DFT results

PBE+D3(BJ) predicts that an ultrathin sheet of CuSnO2 has a density of states N(E) averaged over approximately EF ± 0.2 eV of 0.238 states/eV per atom.
r²SCAN gives HfWN2 (P-6m2) a density of states N(E) averaged over approximately EF ± 0.2 eV of 0.137 states/eV per atom.
optB88-vdW predicts that HfMo3N4 (P-3m1) (-3% isotropic strain within the (0001) plane) has a density of states N(E) averaged over approximately EF ± 0.2 eV of 0.356 states/eV per atom.
r²SCAN predicts that IrNiSi2 (Pmm2) has a density of states N(E) averaged over approximately EF ± 0.2 eV of 0.277 states/eV per atom and an avg. Fermi velocity vF of 5.569 10⁵ m/s.
DFT-LDA predicts that Cs-I (-1.5% isotropic strain within the (111) plane) has a density of states N(E) averaged over approximately EF ± 0.2 eV of 1.270 states/eV per atom and an avg. Fermi velocity vF of 5.293 10⁵ m/s.
r²SCAN+D3(BJ) gives CuO2 (Cmcm) (at 20 GPa) a density of states N(E) averaged over approximately EF ± 0.2 eV of 0.731 states/eV per atom.
PBE+D3(BJ) predicts that ZnGeN2 (P-6m2) has a density of states N(E) averaged over approximately EF ± 0.2 eV of 0.387 states/eV per atom.
TPSS gives HfP (P63/mmc) (with the lattice vectors of TiP) (remark: doubtful: the average over energy may be far from the value at the Fermi level itself, and can even change the other way) a density of states N(E) averaged over approximately EF ± 0.2 eV of 0.197 states/eV per atom.
GGA-PBE gives WN (P63mc) a density of states N(E) averaged over approximately EF ± 0.2 eV of 0.699 states/eV per atom, a total energy with respect to the WC structure type of 16.21 meV/atom, a Voigt–Reuss–Hill shear modulus of 73.21 GPa and a VRH Young's modulus of 203.2 GPa. As measured, WN (phase not stated) has a Young's modulus of 390 GPa (single crystal).
r²SCAN predicts that SnPb2SiGe4 (Amm2) (-0.75% isotropic strain within the (010) plane) (remark: doubtful: the average over energy may be far from the value at the Fermi level itself, and can even change the other way) has a density of states N(E) averaged over approximately EF ± 0.2 eV of 0.066 states/eV per atom.
AM05 predicts that VMnZn6 (P4/mmm) (-2.4% (001) biaxial strain, out-of-plane dimension fixed) has a density of states N(E) averaged over approximately EF ± 0.2 eV of 0.415 states/eV per atom, a near-EF spin polarization of 4.24 % and a highest spin moment of any atom of 2.226 Bohr magnetons.
GGA-PBE gives Co4Al3Fe (P4/mmm) (+3% (100) biaxial strain, out-of-plane dimension fixed) a density of states N(E) averaged over approximately EF ± 0.2 eV of 0.402 states/eV per atom, a near-EF spin polarization of 41.20 %, a highest spin moment of any atom of 2.826 Bohr magnetons, a strain energy per atom of 23.48 meV/atom and a half-trace of the in-plane stress tensor (compression negative) of 10.37 GPa.
GGA-PBEsol gives Li3La (P4/mmm) a density of states N(E) averaged over approximately EF ± 0.2 eV of 1.519 states/eV per atom and an avg. Fermi velocity vF of 1.948 10⁵ m/s.
GGA-PBEsol gives Y3Sc3FeSb2 (Amm2) a density of states N(E) averaged over approximately EF ± 0.2 eV of 1.026 states/eV per atom.
DFT-LDA predicts that an ultrathin sheet of CoSBr (remark: doubtful) has a density of states N(E) averaged over approximately EF ± 0.2 eV of 0.330 states/eV per atom.
GGA-PBE predicts that AlCu (P63/mmc) has a density of states N(E) averaged over approximately EF ± 0.2 eV of 0.428 states/eV per atom, an avg. Fermi velocity vF of 9.601 10⁵ m/s, a direction-averaged Drude plasma frequency of 9.028 eV, an unscreened plasma energy in the basal plane of 9.283 eV, a ⟨ρλ⟩ (orientational average) of 6.711 10⁻¹⁶ Ω m² and a basal-plane ρλ of 6.614 10⁻¹⁶ Ω m².
WC predicts that Ni3Sb (P63/mmc) (+0.5% isotropic strain within the (0001) plane) has a density of states N(E) averaged over approximately EF ± 0.2 eV of 0.795 states/eV per atom.
GGA-PBE predicts that ordered ScGa0.5Al0.5 (Cmmm) (+0.8% isotropic strain within the (100) plane) has a density of states N(E) averaged over approximately EF ± 0.2 eV of 0.625 states/eV per atom, an avg. Fermi velocity vF of 3.127 10⁵ m/s, a strain energy per atom of 0.934 meV/atom and a half-trace of the in-plane stress tensor (compression negative) of 1.032 GPa.
GGA-PBE predicts that Fe2PtNi5 (Pmmm) (with the lattice vectors of Fe2CoNi5) has a density of states N(E) averaged over approximately EF ± 0.2 eV of 0.789 states/eV per atom, a near-EF spin polarization of -57.36 % and a highest spin moment of any atom of 2.889 Bohr magnetons.
LAK gives Hf5MoC4 (P-3m1) (at 8 GPa) a density of states N(E) averaged over approximately EF ± 0.2 eV of 0.327 states/eV per atom.
GGA-PBEsol predicts that NbH (I4/mmm) (+0.75% isotropic strain within the (001) plane) has a density of states N(E) averaged over approximately EF ± 0.2 eV of 0.509 states/eV per atom, an avg. Fermi velocity vF of 4.988 10⁵ m/s, a strain energy per atom of 0.596 meV/atom and a half-trace of the in-plane stress tensor (compression negative) of 1.885 GPa.
GGA-PBEsol predicts that MoCo8Ni (P3m1) has a density of states N(E) averaged over approximately EF ± 0.2 eV of 0.991 states/eV per atom, a near-EF spin polarization of -48.04 % and a highest spin moment of any atom of 1.656 Bohr magnetons.
GGA-PBE gives γ-TiAl (P4/mmm) a density of states N(E) averaged over approximately EF ± 0.2 eV of 0.908 states/eV per atom and an avg. Fermi velocity vF of 3.658 10⁵ m/s.
optB86b-vdW predicts that B33 CuZr (+1.5% isotropic strain within the (100) plane) has a density of states N(E) averaged over approximately EF ± 0.2 eV of 0.995 states/eV per atom and an avg. Fermi velocity vF of 2.339 10⁵ m/s.